crystal	symmetry	system	theory	result
rhombohedral Pt3Se4	R-3m, #166	-	r2SCAN+rVV10	DOS at EF with SOC 0.31 per eV per atom
cubic La4Ge3(2 1 1)	I-43d, #220	top layer half a layer of La, then La and Ge	r²SCAN	mean surface excess energy per unit area 1.01 J m⁻²; tensile surface stress averaged over both faces and all in-plane directions 0.7 N/m
tetragonal YRu2Ge2	I4/mmm, #139	V_{Y}^0, at the Y-rich extreme	r²SCAN	formation energy E_f 4.77 eV
Ba2MnS3	Pnma	(101) surface, ending in Mn over 2 S, from the bulk band edges	HSE06	ionization energy 5.36 eV
orthorhombic strontium zinc oxide (SrZnO2)	Pnma, #62	(1 0 2) slab, top layer SrO, then Sr, from the bulk band edges	r²SCAN	ionization energy 4.00 eV
K2MnS2	Ibam	(110) surface, ending in K over S	r2SCAN+rVV10	K surface-atom displacement along the outward normal, referenced to the slab center -0.17 Å
tetragonal hafnium orthosilicate (HfSiO4)	I41/amd, #141	N_{O}, growth conditions giving the lowest defect formation energy	r2SCAN with HSE06 band edges	formation energy (EF = Eg/2) 1.32 eV
pilsenite (Bi4Te3)	-	(10-11) slab, top layer Te, then Bi	r2SCAN+rVV10	γ_surf 0.54 J m⁻²
orthorhombic cesium difluorophosphate (CsPO2F2)	Pnma, #62	V_{O}^0, at the O-rich extreme	r²SCAN	unrelaxed E_form 4.25 eV; Δμ_tot 0.0 Bohr magnetons
Ba3InSe4Br	I4/mcm	Sn on In's site	r2SCAN+rVV10 with HSE06 band edges	ZPL for capture of a valence-band hole (initial charge state 0) 2.18 eV; structural relaxation energy after a defect of charge 0 captures a hole 0.70 eV; avg. phonon energy (h⁺ capture at q = 0) 22 meV; HR factor S, lower limit (h⁺ capture, charge state 0) 32.1; classical hole capture barrier (q = 0) 0.77 eV; emission maximum assuming radiative hole capture by a center of charge 0 1.47 eV
orthorhombic CsAs2Se3	Pnma, #62	P_{Se}, 8d site (0.14, 0.01, 0.85), growth conditions most favorable to the defect	r2SCAN+rVV10 with HSE06 band edges	formation energy (EF = Eg/2) 1.15 eV
zinc blende indium(III) arsenide	F-43m, #216	Ge_{In}	HSE06	(1+/0) charge transition level above the VBM 0.43 eV; (1+/0) charge transition level below the CBM 0.00 eV